DFT results

amorphous SiO2 with 4.1 OH per nm², reaction C6H12BO3* + H* → C6H13BO3 at a full inhibitor layer of pinacolborane (bound by HBpin + H* → BC6H12O2* + H2; 2.8 per nm²), 1.45 nm² cell
functional: optB88-vdW//r2SCAN+rVV10
remark: r2SCAN+rVV10 missed its lab check on layers' densities and losses; one patch of a glass that a learned potential made; the reference surface relaxed to a lower form; the slab has a lower form
activation energy: 1.66 eV
reaction energy to the adsorbed products: 1.34 eV
energy of reaction to the separated products: 2.25 eV
reaction energy for desorption of the gaseous product: 0.92 eV

O vacancy in a stack of orthorhombic Hf0.5Zr0.5O2 between TiN(111) electrodes, at interface 1, 1.1 Å away from the last atomic plane of the electrode, bonded to 3×Ti and 1×Zr, 6.3×10¹³ cm⁻²
functional: HSE06
remark: one site in one model; run without spin; not checked against measurements
formation energy at the metal gate Fermi level, chemical potential from O₂ molecules: 5.52 eV
O scavenging energy, site to electrode interstitial (negative if favorable): 6.80 eV
oxygen scavenging energy of this site, with the O filling an existing N vacancy of the electrode (negative = favorable): 1.14 eV
energy to move O from this site to the nearer interface (negative if favorable): 0.06 eV

V_O in a stack of (001) m-HfO₂ between (111) TiN electrodes, 4.5 angstrom from the electrode's outer atomic plane at interface no. 1, inside monoclinic HfO₂, bonding partners 3 Hf, 6.3×10¹³ per square centimetre
functional: LAK
remark: one site in one model; not checked against measurements
formation energy at the metal gate Fermi level, chemical potential from O₂ molecules: 6.69 eV
scavenging energy to move this site's O into the electrode (negative if favourable), on an inner site of the electrode's N, which is pushed towards the interface or into it: 6.81 eV
oxygen scavenging energy of this site, with the O filling an existing N vacancy of the electrode (negative = favorable): 1.99 eV
energy to move O from this site to the nearer interface (negative if favorable): 1.53 eV

Mg and Zr co-doped wurtzite AlN (16.7% and 16.7% of cation sites, respectively), (0001) film, -1% epitaxial strain, one Al₃₂Mg₈Zr₈N₄₈ SQS supercell
functional: LDA
remark: not checked against measurements
lattice constant a: 3.194 Å
cell parameter c: 5.042 Å

gaseous IrCp(CO)(NMe3), name: carbonyl(cyclopentadienyl)(trimethylamine)iridium
functional: r2SCAN-D4//ωB97X-D3(BJ)
remark: not checked against measurements
vertical ionization potential: 6.00 eV
adiabatic ionization energy (AIE): 5.88 eV
adiabatic EA (anion relaxes to weakly associated fragments): 0.30 eV
anion VDE (anion is a weakly bound complex of fragments): 1.83 eV

the aqueous equilibrium [TiF5(H2O)]⁻ + F⁻ ⇌ [TiF6]²⁻ + H2O
functional: r2SCAN-D4/SMD//B3LYP-D4 with no outer waters
remark: the same calculation in ωB97M-V/SMD missed its lab check; the method's mean absolute error on like measurements is 8.8 log units
log K for binding at 25 °C: 15.7

ionizing electron–AgCl(C₂H₄) collision in the gas phase that yields the AgCl cation, a neutral C₂H₄ fragment and 2 free electrons
functional: B2GP-PLYP-D3(BJ)//ωB97X-D3(BJ)
remark: not checked against measurements
thermochemical threshold E_th(0 K): 11.06 eV

the third transition state in the aqueous cleavage of the Si-O bond of Si(NH2)(OH)2-OSiH3 (a cluster model of silicon oxynitride) by acid hydrolysis with H3O⁺, 3 further explicit waters, etchant at 1 mol/L, associative path; at this point: H transfer
functional: B3LYP-D4/C-PCM
Si–O distance to the leaving group: 1.874 Å
abs(ν_imag): 494 cm⁻¹

single Ti adatom on uncoated AlN(101̄0)
functional: PBEsol
remark: the same calculation in r2SCAN+rVV10 missed its lab check on metal adatoms; the adatom is metastable, as it's lower once it enters or rearranges the surface
adatom adsorption energy E_ads (gas-phase atom as zero, negative if bound): -4.357 eV

Sn ad-cluster of 4 atoms on Ta(110), lowest-energy 2D structure, lying flat
functional: r2SCAN+rVV10
shortest Sn-Sn distance in the cluster: 3.01 Å
shortest distance to a surface Ta atom: 2.84 Å
net Bader charge of the cluster: -1.04 e
sum of the Hirshfeld spin moments of the cluster atoms: 0.0 μ_B
metal–support adhesion energy of the whole cluster, with the free cluster held in its adsorbed shape (positive if bound): 10.79 eV

4H-SiC (P63mc), interstitial Fe, 4H polytype, charge +2, no free-carrier scattering, averaged over directions
functional: r2SCAN + T-matrix and Boltzmann transport
remark: this method missed its lab check on dopants that give free carriers; the defect's scattering is probably a little low
critical defect concentration for a 10% drop in κ_L at 300 K: 6.9e+18 cm^-3
critical defect concentration for a 50% drop in κ_L at 300 K: 1e+20 cm^-3

O_i in a-In-Ga-O (In:Ga = 1:1), at a site where it rests at charge 0 as a peroxide ion, with O bonded to Ga at 1.92 Å, Ga at 2.08 Å, In at 2.56 Å, and O bonded to Ga at 2.07 Å, In at 2.12 Å
functional: HSE06 (relaxed in HSE06)
remark: a learned potential made the glass; not checked against measurements, and a related check on crystals missed; one site in one model
effective correlation energy U: -0.30 eV

amorphous In-Ga-Zn-O (In:Ga:Zn = 2:2:1), O atom (bonded to 1 Ga and 2 Zn at 1.82 to 1.97 Å), quenched structure 6, no defects
functional: LAK on r2SCAN geometries
remark: such values missed their lab check; a learned potential made the glass
¹⁷O quadrupole coupling C_Q (eQV_zz/h): 3.95 MHz

a-HfO₂ on monolayer WS₂, O atom (bonded to 4 Hf at 2.11 to 2.43 Å; 3.1 Å into the amorphous HfO2 from the interface) in a stack
functional: PBEsol ΔSCF on HSE06+D3(BJ) geometries
remark: atoms' shifts narrowly missed their lab check; one small model of the interface
oxygen 1s binding energy minus its average over the interior of the amorphous HfO₂ layer: 0.03 eV
initial-state O 1s CLS (vs. a-HfO₂ interior average): 0.04 eV
final-state contribution to the O 1s core-level shift relative to the mean line inside the amorphous HfO₂: -0.01 eV

a-Si₃N₄ (4.3 NH₂/nm², 4.3 NH/nm²) vs. a-SiO₂ (4.1 OH/nm²), initial uptake of tricarbonyl(trimethylenemethane)ruthenium after the inhibitor butanal (100 Pa; a full layer wherever it stays), partial pressure of the precursor: 10 Pa
functional: transition-state theory on optB88-vdW//r2SCAN+rVV10 (no better than guessing on published processes)
remark: r2SCAN+rVV10 missed its lab check on sticking probabilities; first steps on ideal surfaces, not a film's selectivity; one patch of a glass that a learned potential made; the limits are for a further step that takes 1 s or no time; the reference surface relaxed to a lower form; the slab has a lower form; this approach missed its lab check on selectivity
lower bound on log₁₀(r_Si₃N₄/r_SiO₂) at 150 °C: -7.1
lower bound on log₁₀(r_Si₃N₄/r_SiO₂) at 250 °C: -7.1
lower bound on log₁₀(r_Si₃N₄/r_SiO₂) at 350 °C: -5.7
upper estimate of the log10 relative uptake rate, Si₃N₄ versus SiO₂, at 150 °C: -2.3
upper estimate of the log10 relative uptake rate, Si₃N₄ versus SiO₂, at 250 °C: 0.5
upper estimate of the log10 relative uptake rate, Si₃N₄ versus SiO₂, at 350 °C: 2.6

Al₇InN₈ (#8), C_Al, atomically ordered alloy, substitution at the 4b Wyckoff site, 4 neighbouring N atoms, average site–N distance 1.89 Å
functional: DD-RSH-CAM
d_NN(C–N) at q = +1: 1.39 Å
C dopant offset from the lattice site at q = +1: 0.60 Å
d_NN(C–N) at q = 0: 1.45 Å
C dopant offset from the lattice site at q = 0: 0.66 Å
d_NN(C–N) at q = -1: 1.37 Å
C dopant offset from the lattice site at q = -1: 1.18 Å

niobium arsenide (#109), freestanding 0.59-nm-thick (001)-oriented thin film, 4 atomic planes, different top and bottom terminations (top: Nb), ordered array of 8.3 N adatoms per nm² on the upper surface, at 300 K, current flow in the poorer-conducting in-plane ⟨100⟩ direction
functional: r2SCAN
remark: not checked against measurements
ballistic conductance normalised to width: 5.06 G₀/nm
ballistic conductance normalised to cross-sectional area: 0.665 ×10¹⁵ S/m²
area-normalized ballistic conductance relative to bulk: 13.2
fraction of bulk conductivity at the same constant scattering time: 7.32

electron-impact fragmentation of Mo(CO)(PH₃) gas into the anion Mo(PH₃)⁻ and the cation CO⁺
functional: r2SCAN-D4//ωB97X-D3(BJ)
remark: not checked against measurements; a ground state's spin is unsure; the neutral has a lower form
thermochemical threshold E_th(0 K): 15.21 eV

gas-phase ion-pair formation e⁻ + SH(OMe) → SH⁻ + OCH3⁺ (rearranged) + e⁻
functional: B2GP-PLYP-D3(BJ)//ωB97X-D3(BJ)
remark: not checked against measurements
thermochemical threshold E_th(0 K): 7.45 eV

interstitial O near the interface of HfO₂/SiO₂ on Si(001), within the amorphous SiO₂ layer, 1.1 Å from its boundary with the upper (001) face of Si (interface 1), q = 0: bound to 2 Si, q = -2: bound to 2 Si
functional: HSE06
remark: one site in one model; the defect moves or rebonds away from this site; not converged with the cell's size; its depth differs with its charge; this method missed its lab check; includes rebonding
ΔQ (0/-2): 22.8 amu^½ Å

amorphous In-Ga-Zn-O (In:Ga:Zn = 2:1:3), O atom (bonded to 2 In and 1 Zn; to 2 In and 2 Zn without the defect; 2.37 Å from the defect) at an O vacancy (charge 0; the missing O was bonded to 1 In, 1 Ga and 2 Zn; nearest metals Zn at 1.7 Å, In at 1.7 Å, Ga at 2.0 Å, Zn at 2.4 Å and Zn at 3.5 Å)
functional: r2SCAN
remark: not checked against measurements; a learned potential made the glass; it may ionize in a larger cell; includes a lasting rearrangement of the glass; with the core hole its sign may differ
initial-state ΔBE(O 1s) vs. the O mean in the defect-free film: -0.52 eV
initial-state O 1s core-level shift (CLS) from the same atom's binding energy in the pristine structure: -0.19 eV

chlorinated m-HfO₂(1̄11) with 9.2 Cl/nm², reaction Hf* + en(g) → Hf(en)* (en = ethylenediamine) at a top Hf atom (originally bonded to 4 O and 3 Cl), 1.31 nm^2 surface supercell
functional: RPBE//r2SCAN+rVV10
remark: not checked against measurements; includes the strain of a crowded layer; may include a rearrangement of the surface
ligand-uptake reaction energy: -3.06 eV

amorphous In-Ga-Zn-O (In:Ga:Zn = 2:1:1), H atom (of a hydroxyl; nearest O at 0.967 and 2.44 Å; its O has Zn at 2.01 Å (which has 4 O), In at 2.22 Å (6 O), In at 2.37 Å (7 O)) at interstitial H (charge +1; as a hydroxyl; nearest metals Zn at 2.3 Å, In at 2.6 Å, In at 2.7 Å, In at 2.9 Å and In at 2.9 Å)
functional: LAK on r2SCAN geometries
remark: such values missed their lab check, which had only other elements; a learned potential made the glass
nuclear quadrupole coupling constant C_Q of ²H: 0.300 MHz
η_Q: 0.03

a-Ta₂O₅ slab with 4.7 surface OH per nm², reaction O-H* + MoO2Br2 → O-MoO2Br* + HBr, 1.27 nm² slab cell, gas phase at 10 Pa
functional: transition-state theory on rev-vdW-DF2//r2SCAN+rVV10
remark: this method missed its lab check on sticking probabilities; a lower path may exist; one patch of a glass that a learned potential made; the product isn't quite the equation's; the slab has a lower form; with estimated vibrations
decadic logarithm of the reverse reaction rate constant, k in s⁻¹, at 250 °C: 11.2

gaseous Mo(O)EtCl, name: chloro(ethyl)oxomolybdenum
functional: ωB97M-V//ωB97X-D3(BJ)
Mo(4d) character of the attached electron's orbital in the anion's rearranged structure: 76 %
Cl(3p) character of the attached electron's orbital in the anion's rearranged structure: 9 %
O(2p) character of the attached electron's orbital in the anion's rearranged structure: 6 %
root-mean-square (RMS) radius of the attached electron's orbital in the structurally rearranged anion: 1.5 Å

pristine Ru(0001), reaction Hf(OtBu)4 → C16H35HfO4* + H* (by C-H scission; Hf(OtBu)4 = tetrakis(tert-butoxo)hafnium), simulation cell cross-section 1.57 nm²
functional: r2SCAN+rVV10
Bader net atomic charge of the reacting Ru at the saddle point: 0.06 e
Bader net atomic charge of the reacting C at the saddle point: -0.17 e
Bader net atomic charge of the reacting H at the saddle point: -0.03 e

bare rutile SnO2(110), ordered monolayer of the thiol C4H10S (R-SH → RS* + H*, R = butyl, H* on a surface anion), 2.33 molecules per nm², 1 per cell
functional: BEEF-vdW on rev-vdW-DF2 geometries
remark: this kind of calculation missed its lab check; sensitive to the slab's thickness; such changes were mostly too negative
work function change upon coating (vacuum level shift, no band bending): -1.26 eV

reduced-density amorphous InGaZnO₄ (ρ = 5.53 g cm⁻³), O atom (bonded to 2 In and 1 Zn; 2.88 Å from the defect) at an O vacancy holding one H (charge -1; as H on metal; the missing O was bonded to 1 Ga and 3 Zn; nearest metals Zn at 2.0 Å, Ga at 2.2 Å, Zn at 2.5 Å, Zn at 2.5 Å and Zn at 2.7 Å)
functional: HSE06 on r2SCAN geometries
remark: such values missed their lab check; a learned potential made the glass; it may ionize in a larger cell; metals trap two of the electrons, and in HSE06 such forms are almost never as stable as charge +1
¹⁷O quadrupole coupling C_Q (eQV_zz/h): 5.18 MHz

NH₃/diamond(100)-2×1 (bare, symmetric dimers), non-dissociative adsorption, θ = 0.99 nm⁻²
functional: r2SCAN+rVV10
Bader net charge on the adsorbed molecule or its fragments: 0.30 e
adsorbate-induced shift of the vacuum level: -0.96 eV

atomic H adsorbed on TiN(111), with a full layer of O in the places of the next N, and H on one O in three, coverage 1.08 per nm²
functional: r2SCAN+rVV10
remark: an idealized termination; at best metastable, as a reacted form is lower in r2SCAN+rVV10
slab deformation energy: 0.60 eV
adsorbate-surface interaction energy E_int at the adsorbed geometry: -2.40 eV
nonlocal dispersion contribution to the adsorption energy: -0.03 eV
change in zero-point energy upon adsorption: 0.30 eV
maximum harmonic frequency of the adsorbate: 3695 cm⁻¹

the reaction cyclo[C(CH2CH3)(SiH2)CHCHCHCH]* → cyclo[C(CH2CH3)(SiH)CHCHCHCH]* + H* on Ni/Si-terminated NiSi(010) (axes b < a < c)
functional: rev-vdW-DF2
d(Si–H) at the transition state for the bond being cleaved: 1.78 Å
magnitude of the TS imaginary frequency with the slab atoms held fixed: 352 cm⁻¹
q_ads(TS), net Bader charge: -1.20 e
ZPE(TS) − ZPE(reactant state): -0.05 eV

the reaction MoOCl4* + Si* → MoOCl3* + SiCl* on Mo(321)
functional: RPBE//rev-vdW-DF2
remark: this method puts whole depositions too far uphill
energy of reaction with all species adsorbed separately: -0.49 eV